Calculations on Sn_6 on monolayer h-BN (most favorable adsorption geometry found, cluster unreacted with the surface) with rev-vdW-DF2 (remark: the same calculation in r2SCAN+rVV10 missed its lab check; the program warned about an electronic state) yield an energy released per atom on forming the adsorbed cluster from free gas-phase atoms (positive if exothermic) of 2.75 eV.

With GGA-PBEsol, we obtain for the band of the Ga-O stretch of OH bonded to Ga (mixed with the bend of OH bonded to two Zn; the lower in wavenumber of 2 such; 2 modes per cell) at the reacting site before the step O-H* + WF6 → O-WF5* + HF on amorphous InGaZnO4 with 6.9 OH per nm² (1.2 nm² cell) (remark: such values missed their lab check in r2SCAN+rVV10; one small patch, and a learned potential made the glass) a harmonic vibrational frequency (intensity-weighted average) of 615 cm^-1.

Calculations on the recoil ejection of HfCl from the surface of rearranged form of bare monoclinic HfO2(001), then modified (added HCl: 2.8 per nm²) (one trajectory at 0 K in a 1.06 nm² cell, HfCl recoiling as a unit along the outward normal with 17.85 eV, with 5 Hf-O bonds to the surface and Hf 2.05 Å under the highest atom, departing fragment: kicked atoms with clinging ligands, less any broken away) with r2SCAN molecular dynamics yield a retarding force on the leaving fragment at 13.3 fs of 4.28 eV/Å, a retarding force on the leaving fragment at 26.8 fs of 3.92 eV/Å, a retarding force on the leaving fragment at 41.8 fs of 4.25 eV/Å, a retarding force on the leaving fragment at 56.8 fs of 4.76 eV/Å, a retarding force on the leaving fragment at 74.8 fs of 5.29 eV/Å and a retarding force on the leaving fragment at 95.8 fs of 4.59 eV/Å.

Calculations on the band of the bend of OH bonded to Si (the lower in wavenumber of 2 such; 2 modes per cell) at the reacting site before the step Al-O-H* + HfCl4 → Al-O-HfCl3* + HCl (earlier: AlMe3 monomer binds at O-H and loses Me as CH4, then H2O replaces the grafted group's Me with OH, releasing CH4 (twice)) on α-cristobalite SiO2(101) with 4.9 single silanols per nm² (1.6 nm² cell) with r2SCAN+rVV10 (remark: not checked against measurements; less sure, as it couples to atoms that were held) yield an infrared band strength per cell for out-of-plane polarisation of 51 km/mol.

With HSE, we obtain for a Si dopant on an Al site paired with a Hf dopant on an Al site in corundum (Al2O3) (charge +1, spin 1/2, about C3 symmetry, nucleus: O with 4 Al at 1.86 to 1.98 Å, 4.95 Å from the atom with the most spin, mean of 3 alike) (remark: this charge is never the stable one) a ¹⁷O Fermi contact term of -3.07 MHz, a ¹⁷O anisotropic HFCC A_aniso (A∥ = A_iso + 2A_aniso) of -0.73 MHz, a ¹⁷O nuclear quadrupole coupling e²Qq/h of 2.94 MHz, a quadrupole asymmetry parameter of 0.43, an integrated spin magnetization in the atom's Voronoi volume of 0.004 electrons and a site-projected net spin of p character (PAW sphere) of 0.003 electrons.

With harmonic transition-state theory on optB88-vdW//rev-vdW-DF2, we obtain for the dissociation of adsorbed CH3CH(CH3)OH into adsorbed CH3CH(CH2)OH and H on O-precovered Mo(110) (10.7 O atoms per nm²) (1.12 nm² of surface per periodic cell) (remark: the same calculation in rev-vdW-DF2 missed its lab check on clean surfaces' barriers; the layer has a lower arrangement that the search missed; the barrier may be too high, as the path starts above the reactants' lowest state; may be too fast, as any rise to the separated fragments isn't counted) a log10 kf(200 °C) in s⁻¹ of -2.9, a log10 kf(300 °C) in s⁻¹ of -0.3 and a log10 kf(400 °C) in s⁻¹ of 1.5.

Calculations on Al diffusion in fcc Rh along the Σ3 (112) symmetric tilt grain boundary with tilt axis [1-10] with RPBE (remark: the same calculation in r2SCAN missed its lab check) yield a segregation energy referenced to the solute's lowest-energy site in bulk Rh (negative values favor segregation) of -0.09 eV.

Calculations on the reaction Si-Si + HBr → Si-Br + H-Si of one molecule with one Si-Si bond in amorphous SiOₓ with x = 1.75 (modelled as Si40O70) (at one 2.32 Å bond picked for a low transition state, with the attacked Si bonded to 3 O and 1 Si, and the leaving Si to 3 O and 1 Si at angles of 104°, 114° and 115° to the bond, in the product) with r2SCAN+rVV10 (remark: the glass is a bond-switching model; other bonds change too) yield a distance d between the Si at the site of attack and the leaving Si of 3.10 Å, an internuclear distance r between the attacked silicon and the bromine of the attacking molecule of 2.41 Å, a distance between the Br of the molecule and the transferred H of 2.53 Å and a distance between the leaving Si and the transferred H of 1.48 Å.

Calculations on an interstitial lanthanum impurity in amorphous hydrogenated silicon-rich nitride (SiN:H, 13% H) (charge q = +1, EF − E_VBM = Eg/2, mean of the per-cell minimum-energy sites) with r²SCAN (remark: not checked against measurements; the glass is a bond-switching model) yield a solution energy relative to bulk La of -1.43 eV and a solution energy referenced to the isolated La atom of -5.36 eV.

With HSE, we obtain for Si-for-Ge substitution in suspended single-layer GeSe with puckered (phosphorene-like) structure (remark: the defect holds the carrier little better than the perfect sheet does; one charge is never the lowest in HSE06 (negative U); such values missed their lab check) an acceptor ionization energy (0/1-) of 2.08 eV, a (0/1-) thermodynamic transition level below the conduction band edge of -0.18 eV and an absolute (0/-1) transition level (vacuum level = 0) of -3.03 eV.

Calculations on the aqueous cleavage of the Si-C bond of Si(OH)2-CH2 in the ring Si(OH)2CH2(SiH2CH2) (a cluster model of SiC or SiCO) by HF (3 further explicit waters, etchant at 1 mol/L, associative path) with ωB97M-V/C-PCM//B3LYP-D4 (remark: this method missed its lab check; the change with temperature is unreliable) yield a lg(k/s⁻¹) per bond from Eyring theory at 80 °C and c(etchant) = 1 mol/L of -4.7.

Calculations on Ta at a substitutional site in Ge (experimental a₀, defect charge -1, spin state S = 1, approx. Td) with r2SCAN on HSE06 geometries yield a total germanium spin population of 0.62 electrons and a total tantalum spin population of 1.38 electrons.

Calculations on a Si dangling bond (backed by three C) with B in place of the Si near the interface of nitrided SiO2 on the polar faces of 4H-SiC (0.7 Å into the 4H-SiC from interface 1 (4H-SiC Si face (0001), SiO2 nitrided)) with r²SCAN (remark: one site in one model; not checked against measurements) yield a passivation reaction energy (negative if exothermic) exchanging atoms with α-rhombohedral B and Si (Fermi level at mid-gap of 4H-SiC) of -0.34 eV.

With rev-vdW-DF2, we obtain for the reaction Al(Me-amd)I* → Al(Me-amd)* + I* on Al/Cu-terminated θ-CuAl2(101) (Me-amd: N,N'-dimethylacetamidinate) a breaking Al-I bond distance at the TS of 3.30 Å, a magnitude of the imaginary vibrational wavenumber at the saddle point, slab kept rigid of 42 cm^-1, a net Bader charge of the adsorbate at the transition state of 0.35 e and an E_ZPE(TS) − E_ZPE(IS) of -0.02 eV.

Calculations on Ge,Ce-codoped polar orthorhombic ZrO2 (Pca2₁) with 3.12% Ge and 3.12% Ce on the cation sites (σ = 0, Zr30GeCeO64 SQS (one configuration), monodomain, direction 1 = longest axis, direction 3 = +P defined from the fluorite structure) with GGA-PBEsol (remark: not checked against measurements) yield an e33 piezoelectric coefficient of -1.67 C/m2, an e31 piezoelectric coefficient of -1.68 C/m2, an e32 piezoelectric coefficient of -1.85 C/m2, an e15 piezoelectric coefficient of -0.25 C/m2 and an e24 piezoelectric coefficient of 0.85 C/m2.

Calculations on interstitial boron at the metastable variant of the coincidence interface of θ-phase CuAl2(001) with Al termination and TaN(0001) with the WC structure and N termination (areal solute density 1/1.08 nm⁻², commensurate 3:15 surface cells, θ = 15°, ε(TaN) = 0.1%, -3.7%) with RPBE (remark: the same calculation in r2SCAN missed its lab check; an idealized interface, with no sites tried inside the TaN; the clean interface may be only metastable; a lower structure may exist; the fracture surfaces are metastable; the conductor would break within itself first) yield a Rice-Wang change in cleavage work per impurity atom (negative when embrittling), impurity left on the CuAl2 side of the cleaved interface of -0.08 eV.